DFT results

| compound | system | functional | remark | result |
|---|---|---|---|---|
| vitreous Y2O3 | reaction Y-O + HF → Y-F + H-O of one molecule with one Y-O bond, one representative scissile bond (2.25 Å), attacked Y centre bound to 6 O, leaving-group O bound to 4 Y at 97°, 100° and 149° to the scissile bond | PBE0-D3(BJ) on r2SCAN+rVV10 geometries | the same calculation in r2SCAN+rVV10 missed its lab check on reaction energies; a learned potential made the glass; other bonds change too; the search is unsure in glasses with a metal; the molecule falls apart with no barrier; the attacked bond doesn't fully break | reaction energy relative to the gas-phase molecule and the pristine glass (negative = exothermic) -0.71 eV |
| anatase TiO2:Sc,Sb (4 Sc and 4 Sb at Ti sites, 8-formula-unit cell) | stress-free, lowest-energy arrangement identified | GGA-PBEsol | the same calculation in r2SCAN+rVV10 missed its lab check; these methods wrongly put other TiO2 phases below rutile | energy difference ΔE relative to the rutile structure 107.0 meV per formula unit |
| diamond cubic silicon | fluorine at a substitutional site | r²SCAN | may be far off, from a poor partition | Bader charge on F for defect charge state q = +1 -0.93 e; Bader charge on F for defect charge state q = 0 -0.94 e; Bader charge on F for defect charge state q = -1 -0.93 e |
| gaseous InH(NMe2)⁺ | singlet, cation of: (dimethylamido)hydridoindium | ωB97X-D3(BJ) | - | zero-point energy correction 2.422 eV |
| electron-impact ion-pair formation from gas-phase CCl2BrI giving CCl2I⁺ and Br⁻ | - | B2GP-PLYP-D3(BJ)//ωB97X-D3(BJ) | not checked against measurements | reaction threshold energy from thermochemistry at 0 K 6.70 eV |
| CH3C(CH2)OH/CoAl(110) with mixed Al/Co termination | - | RPBE//rev-vdW-DF2 | the same calculation in rev-vdW-DF2 missed its lab check | adsorption energy (negative values indicate binding) -0.39 eV; energy of formation from CH4(g), H2O(g) and H2(g) 3.33 eV |
| intermediate of the gas-phase ligand exchange Co(tmeda)Cl2 + BH3 → CoH(tmeda)Cl + BH2Cl | quartet, with both the old and the new bonds; tmeda: tetramethylethylenediamine | PBE0-D3(BJ)//ωB97X-D3(BJ) | not checked against measurements | enthalpy change from the free reactants at 298 K -82.5 kJ mol⁻¹ |
| aqueous complexation reaction [Ga(H2O)6]3+ + C2H3N3 = [Ga(C2H3N3)(H2O)5]3+ + H2O | ligand, in any protonation state: 1,2,3-triazole | r2SCAN-D4/SMD//B3LYP-D4 with 12 explicit outer waters | the same calculation in ωB97M-V/SMD missed its lab check; the method's mean absolute error on like measurements is 1.9 log units | lg K for complex formation at 25 °C -1.9 |